Calculated properties

At the r2SCAN meta-GGA level, tetragonal GaMnPt₂ (114) shows a vacuum work function of 4.55 eV.

At the r2SCAN meta-GGA level, Rh2Sn6Ge [P-3m1] shows a cell volume per atom of 24.2 Å3/atom.

According to r2SCAN meta-GGA, IrMgO₄ [Pnc2, No. 30] has a heat of formation of -1.46 eV/atom.

According to r2SCAN+U, TiSc₂O₅ [Cmc2₁, No. 36] has a magnetization M of 0.00 μ_B/atom.

At the revTPSS level, Hf3BC2 [Cmcm] shows a calculated density of 12.50 g cm⁻³ and an electronic density of states at the Fermi level N(E_F) of 0.25 per eV per atom.

According to r2SCAN+rVV10, InSbSiSe₅ [P1̄, No. 2] has a calculated density of 4.91 g cm⁻³, an E_compound − E_competing phases of 18 meV/atom and an E_coh per atom of 3.45 eV/atom.

According to r2SCAN+U, cobalt orthoborate kotoite has a calculated density of 4.66 g cm⁻³ and an E_compound − E_competing phases of 8 meV/atom.

At the r2SCAN+rVV10 level, InSbTe3 [R3m] shows a compression modulus of 30 GPa.

At the r2SCAN meta-GGA level, MnLiTe₂ [Pnnm, No. 58] shows a compression modulus of 33 GPa.

According to r2SCAN meta-GGA, Ru₂FeRe₃B₆ [P6̄m2, No. 187] has a shear modulus G of 199 GPa and a Young's modulus of 489 GPa.

At the r2SCAN meta-GGA level, Mo₂AlN₅ [P3̄, No. 147] shows a cell volume per atom of 14.1 Å3/atom.

At the r2SCAN meta-GGA level, Ga₅Co₆Ge [Cmmm, No. 65] shows a magnetization M of 0.00 μ_B/atom.

According to r2SCAN+DMFT at 600 K, paramagnetic, RhNb3O10 [Pm] (double counting: following, bands: r2scan, kelvin: 600) has a charge gap of the paramagnetic DMFT solution of 0.0 eV, a mass enhancement m*/m from DFT+DMFT of 1.12, a DMFT-calculated electronic heat capacity coefficient per f.u. of 4.6 mJ/(mol K²), a max. long-lived local moment m_z (DMFT, PM phase) of 0.12 μ_B and a largest single-axis instantaneous local moment from dynamical mean-field theory of 1.43 μ_B.

According to r2SCAN meta-GGA, the (112) face of cesium monosilicide (CsSi) [I4₁/acd, No. 142] has an ionization energy of 1.91 eV.

According to r2SCAN meta-GGA, AuRe₃Ta₇ [I4mm, No. 107] has a compression modulus of 247 GPa.

At the r2SCAN meta-GGA level, magnesium (Mg) [Fm3̄m, No. 225] shows a heat of formation of 0.02 eV/atom.

According to r2SCAN meta-GGA, RhFe₃ (331) [Fm3̄m, No. 225] has a vacuum work function of 4.38 eV.

According to r2SCAN meta-GGA, Cr2V3S4 [Cm] has a magnetization M of 0.00 μ_B/atom.

At the r2SCAN meta-GGA level, SnCuTi₂ [I4/mcm, No. 140] shows a cell volume per atom of 17.1 Å3/atom.

At the r2SCAN+rVV10 level, Ni₂La₂Se₅ [P4₂/m, No. 84] shows a heat of formation of -1.33 eV/atom.

According to r2SCAN meta-GGA, Al₂CoMn₅Ta₄ [C2/m, No. 12] has a cell volume per atom of 14.2 Å3/atom.

According to r2SCAN+U, Tc₂V₃O₁₀ [P4₂/mnm, No. 136] has an E_compound − E_competing phases of 2 meV/atom.

According to r2SCAN meta-GGA, ZrGaO₃ [P2₁/c, No. 14] (no spin) has a calculated density of 5.54 g cm⁻³ and an E_coh per atom of 6.34 eV/atom.

At the r2SCAN meta-GGA level, Ni₈La [R3̄m, No. 166] shows a magnetization M of 0.47 μ_B/atom.